Calculated properties

Crystal, Symmetry, Case, Functional, Remark, Result
the gas-phase dissociative electron attachment e⁻ + SiCl4(PMe3) → SiCl3(PMe3)⁻ (as loosely held pieces) + Cl, -, -, PBE0-D3(BJ)//ωB97X-D3(BJ), not checked against measurements, thermochemical threshold at 0 K 1.77 eV
thermal ALD cycle Ru(CO)5 / purge / O3 / purge for Ru on Ru(0001), -, "doses: 10 Pa for 2 s then 100 Pa for 10 s, with 5 s purges", a mean-field microkinetic model on optB88-vdW//rev-vdW-DF2 (worse than guessing on published processes), "this model missed its lab check; the model has no sink for the precursor's carbon, so any that stays limits growth; no sign that the precursor is stable", maximum ALD window temperature in a 50–400 °C scan 50 °C
rearranged model of F-containing a-Al2O3 with HF adsorbed at an areal density of 3.6 nm⁻², -, A = 1.11 nm² per surface cell, HSE06//r2SCAN+rVV10, "a rebuilt layer, which a real surface needn't reach; one patch of a glass that a learned potential made", "shift of the vacuum level from the unmodified surface, relative to the potential deep in the slab -0.11 eV"
the gas-phase dissociation LaCl3(C2H4) → LaCl3 + C2H4, -, -, CCSD(T)//ωB97X-D3(BJ), not checked against measurements, dissociation energy at 0 K 0.67 eV
cubic diamond (C), -, "pair made of a substitutional B impurity and interstitial H, lowest-energy structure taken separately for each charge", DFT-r2SCAN, the pair may not be bound, "lowest principal value of the elastic dipole tensor for q = -1, E_F = E_VBM (positive = expansive) 8.6 eV; middle eigenvalue of the elastic dipole tensor, charge state -1, E_F at the valence band maximum (positive for lattice expansion) 8.7 eV; highest principal component of the elastic dipole tensor, P_max (charge state -1, Fermi level at the valence band maximum, positive for expansion of the host) 39.5 eV"
O interstitial in amorphous InGaZnO4 (cooling rate 3 K/ps), -, "at a site where it rests at charge 0 as a peroxide ion, with O bonded to Ga at 1.89 Å, Zn at 2.01 Å, Ga at 2.27 Å, and O bonded to Ga at 1.96 Å, Zn at 2.26 Å", DFT-r2SCAN, "a learned potential made the glass; not checked against measurements, and a related check on crystals missed; a single hole may be bound too weakly; one site in one model", correlation energy U 0.30 eV
hafnon (HfO4Si), -, "pair made of a Si-site vacancy and interstitial H, charge -3, C1 but nearly Cs symmetry, local vibrational mode: the only one, mainly a stretch of O-H", HSE06 at r2SCAN's lattice, -, harmonic vibrational wavenumber 3520 cm⁻¹
BCl3* dissociation to BCl2* + Cl* at the (111) surface of molybdenum, -, -, rev-vdW-DF2, -, "Cl–B distance in the transition state, breaking bond 2.30 Å; abs(ν_imag) at the TS, rigid slab 168 cm⁻¹; Q_ads^TS (Bader, net) -1.05 e; zero-point vibrational energy correction to the forward reaction barrier -0.01 eV"
isolated Al⁰–Au⁰ atom pair, -, "zero of energy at infinitely separated atoms, lowest electronic state obtained", scalar-relativistic Hartree-Fock, not checked against measurements, interaction energy at a separation of 0.25 Å 9639.2 eV; interaction energy at a separation of 0.3 Å 6177.6 eV; interaction energy at a separation of 0.35 Å 4162.0 eV; interaction energy at a separation of 0.4 Å 2906.7 eV; interaction energy at a separation of 0.45 Å 2074.0 eV; interaction energy at a separation of 0.5 Å 1504.8 eV
gas-phase reaction HfCp2(OiPr)2 → HfCp2H(OiPr) + Me2CO, -, -, r2SCAN-D4//PBE0-D3(BJ), not checked against measurements, ΔH(298 K) of reaction 175.6 kJ mol⁻¹
monoclinic HfO2, P2_1/c, "pair made of a N-on-O substitution and interstitial H, charge -1, spin 1/2, on the O site with 3 Hf at a mean 2.08 Å, about C1 symmetry, nucleus: Hf with 7 O at 2.08 to 2.25 Å, 3.26 Å from the atom with the most spin", DFT-HSE06, "hardly checked against measurements for such a metal; this charge is never the stable one; the orbital term is left out, and may be large; the isotropic part lacks core polarization", ¹⁷⁷Hf Fermi contact hyperfine interaction -21.5 MHz; ¹⁷⁷Hf anisotropic hyperfine parameter b (A∥ = a + 2b) 5.76 MHz
InAs, F-43m, "antiphase boundary on (110), after sliding sideways from the ideal structure, under 2% tensile biaxial strain in the plane", HSE06 on r2SCAN geometries, not checked against measurements; the cell has little or no gap, fault energy per unit area 401 mJ/m²